Calculated properties

formula  space group  method  remark  result
rhombohedral tin monocarbide  R-3m, no. 166  PET-OMat-S (machine-learned potential)  -  elastic tensor component C<sub>44</sub> 37.04 GPa
Rb2KNbO8  I-42m  MACE-MPA-0 (machine-learned potential)  -  elastic tensor component C<sub>44</sub> 14.34 GPa; Poisson's ratio from the Hill-averaged bulk and shear moduli 0.315; longitudinal acoustic velocity (polycrystalline average) 4.107 km s⁻¹; isotropic aggregate V<sub>S</sub> 2.134 km s⁻¹; Θ<sub>D</sub> (elastic) 274.8 K
trigonal NbV<sub>5</sub>C<sub>3</sub>N<sub>3</sub>  P3m1, no. 156  MACE-MPA-0 (machine-learned potential)  -  elastic tensor component C<sub>44</sub> 94.45 GPa
tetragonal ordered InP<sub>0.5</sub>Sb<sub>0.5</sub>  P-4m2, no. 115  MACE-MPA-0+D3(BJ) (machine-learned potential)  -  elastic tensor component C<sub>44</sub> 26.93 GPa; Poisson's ratio from the Hill-averaged bulk and shear moduli 0.346; empirical Vickers hardness estimate 2.787 GPa; longitudinal acoustic velocity (polycrystalline average) 3.852 km s⁻¹; isotropic aggregate V<sub>S</sub> 1.871 km s⁻¹; Θ<sub>D</sub> (elastic) 201.2 K
GaAl2B3Sb6  P3m1  GGA-PBEsol  -  elastic tensor component C<sub>44</sub> 31.79 GPa; Poisson's ratio from the Hill-averaged bulk and shear moduli 0.273; empirical Vickers hardness estimate 5.467 GPa; longitudinal acoustic velocity (polycrystalline average) 4.662 km s⁻¹; isotropic aggregate V<sub>S</sub> 2.607 km s⁻¹; Θ<sub>D</sub> (elastic) 303.7 K
ZrSi5C4Ge2  R3  MACE-MPA-0 (machine-learned potential)  -  elastic tensor component C<sub>44</sub> 47.12 GPa; Poisson's ratio from the Hill-averaged bulk and shear moduli 0.309; longitudinal acoustic velocity (polycrystalline average) 6.656 km s⁻¹; isotropic aggregate V<sub>S</sub> 3.501 km s⁻¹; Θ<sub>D</sub> (elastic) 483.1 K
hexagonal CrHfN<sub>2</sub>  P-6m2, no. 187  PET-OMat-S (machine-learned potential)  -  elastic tensor component C<sub>44</sub> 153.9 GPa; Poisson's ratio from the Hill-averaged bulk and shear moduli 0.269; longitudinal acoustic velocity (polycrystalline average) 6.727 km s⁻¹; isotropic aggregate V<sub>S</sub> 3.780 km s⁻¹; Θ<sub>D</sub> (elastic) 583.9 K
hexagonal trisodium nitride  P6<sub>3</sub>/mmc, no. 194  PET-OMAD-S (machine-learned potential)  doubtful: the cell is unstable against strain in DFT  elastic tensor component C<sub>44</sub> 14.39 GPa; Poisson's ratio from the Hill-averaged bulk and shear moduli 0.371
rhombohedral BiSbSe<sub>3</sub>  R3m, no. 160  PBE+D3  -  elastic tensor component C<sub>44</sub> 20.88 GPa
tetragonal Pb<sub>2</sub>Pt  I4/mcm, no. 140  PET-OMat-S (machine-learned potential)  -  elastic tensor component C<sub>44</sub> 7.46 GPa; Poisson's ratio from the Hill-averaged bulk and shear moduli 0.407; longitudinal acoustic velocity (polycrystalline average) 2.425 km s⁻¹; isotropic aggregate V<sub>S</sub> 0.961 km s⁻¹; Θ<sub>D</sub> (elastic) 111.7 K
tetragonal NbZrSr<sub>2</sub>O<sub>6</sub>  P4/mmm, no. 123  PET-OMat-S (machine-learned potential)  -  elastic tensor component C<sub>44</sub> 55.45 GPa
tetragonal Ga<sub>2</sub>InSb<sub>3</sub>  I-4m2, no. 119  DFT-LDA  doubtful  elastic tensor component C<sub>44</sub> 35.27 GPa; Poisson's ratio from the Hill-averaged bulk and shear moduli 0.274; empirical Vickers hardness estimate 4.192 GPa; longitudinal acoustic velocity (polycrystalline average) 3.932 km s⁻¹; isotropic aggregate V<sub>S</sub> 2.194 km s⁻¹; Θ<sub>D</sub> (elastic) 234.8 K
TaRu3  Pm-3m  GGA-PBE  -  elastic tensor component C<sub>44</sub> 171.0 GPa; Poisson's ratio from the Hill-averaged bulk and shear moduli 0.298; longitudinal acoustic velocity (polycrystalline average) 5.767 km s⁻¹; isotropic aggregate V<sub>S</sub> 3.092 km s⁻¹; Θ<sub>D</sub> (elastic) 418.1 K
rhombohedral ordered MgSi<sub>0.5</sub>Ge<sub>0.5</sub>O<sub>3</sub>  R3, no. 146  PET-OMat-S (machine-learned potential)  -  elastic tensor component C<sub>44</sub> 83.35 GPa; Poisson's ratio from the Hill-averaged bulk and shear moduli 0.253; longitudinal acoustic velocity (polycrystalline average) 8.577 km s⁻¹; isotropic aggregate V<sub>S</sub> 4.933 km s⁻¹; Θ<sub>D</sub> (elastic) 768.2 K
trigonal MgPbSeTe  P3m1, no. 156  PET-OMat-S (machine-learned potential)  -  elastic tensor component C<sub>44</sub> 1.45 GPa; Poisson's ratio from the Hill-averaged bulk and shear moduli 0.462; longitudinal acoustic velocity (polycrystalline average) 2.692 km s⁻¹; isotropic aggregate V<sub>S</sub> 0.716 km s⁻¹; Θ<sub>D</sub> (elastic) 72.68 K
Ni3InBi  P-6m2  MACE-MPA-0 (machine-learned potential)  -  elastic tensor component C<sub>44</sub> 36.33 GPa; Poisson's ratio from the Hill-averaged bulk and shear moduli 0.327; longitudinal acoustic velocity (polycrystalline average) 3.915 km s⁻¹; isotropic aggregate V<sub>S</sub> 1.985 km s⁻¹; Θ<sub>D</sub> (elastic) 258.4 K
tetragonal NbBa<sub>2</sub>BiO<sub>6</sub>  P4/mmm, no. 123  SevenNet-l3i5 (machine-learned potential)  -  elastic tensor component C<sub>44</sub> 37.62 GPa; Poisson's ratio from the Hill-averaged bulk and shear moduli 0.276; longitudinal acoustic velocity (polycrystalline average) 5.140 km s⁻¹; isotropic aggregate V<sub>S</sub> 2.861 km s⁻¹; Θ<sub>D</sub> (elastic) 373.4 K
HfNiSi  F-43m  GGA-PBEsol  -  elastic tensor component C<sub>44</sub> 91.93 GPa; Poisson's ratio from the Hill-averaged bulk and shear moduli 0.270; longitudinal acoustic velocity (polycrystalline average) 5.635 km s⁻¹; isotropic aggregate V<sub>S</sub> 3.161 km s⁻¹; Θ<sub>D</sub> (elastic) 417.7 K
trigonal Al<sub>2</sub>NP  P3m1, no. 156  GGA-PBE  -  elastic tensor component C<sub>44</sub> 51.91 GPa
Li2ZnTaO4  P-6m2  PET-OMat-S (machine-learned potential)  -  elastic tensor component C<sub>44</sub> 65.12 GPa
tetragonal ordered CaHf<sub>0.5</sub>Zr<sub>0.5</sub>O<sub>3</sub>  P4/mmm, no. 123  MACE-MPA-0 (machine-learned potential)  -  elastic tensor component C<sub>44</sub> 61.48 GPa; Poisson's ratio from the Hill-averaged bulk and shear moduli 0.284; longitudinal acoustic velocity (polycrystalline average) 7.271 km s⁻¹; isotropic aggregate V<sub>S</sub> 3.991 km s⁻¹; Θ<sub>D</sub> (elastic) 548.2 K
hexagonal Y<sub>4</sub>P<sub>2</sub>S<sub>3</sub>  P-6m2, no. 187  MACE-MPA-0 (machine-learned potential)  -  elastic tensor component C<sub>44</sub> 18.88 GPa; Poisson's ratio from the Hill-averaged bulk and shear moduli 0.339; longitudinal acoustic velocity (polycrystalline average) 5.218 km s⁻¹; isotropic aggregate V<sub>S</sub> 2.576 km s⁻¹; Θ<sub>D</sub> (elastic) 294.5 K
cubic ordered NaIn<sub>0.5</sub>Al<sub>0.5</sub>  F-43m, no. 216  GGA-PBEsol  -  elastic tensor component C<sub>44</sub> 22.88 GPa; Poisson's ratio from the Hill-averaged bulk and shear moduli 0.258; longitudinal acoustic velocity (polycrystalline average) 3.899 km s⁻¹; isotropic aggregate V<sub>S</sub> 2.226 km s⁻¹; Θ<sub>D</sub> (elastic) 261.3 K
tetragonal ordered Sn<sub>0.5</sub>Si<sub>0.5</sub>O<sub>2</sub>  I4<sub>1</sub>md, no. 109  MACE-MPA-0+D3(BJ) (machine-learned potential)  -  elastic tensor component C<sub>44</sub> 107.8 GPa; Poisson's ratio from the Hill-averaged bulk and shear moduli 0.320; longitudinal acoustic velocity (polycrystalline average) 7.674 km s⁻¹; isotropic aggregate V<sub>S</sub> 3.952 km s⁻¹; Θ<sub>D</sub> (elastic) 608.9 K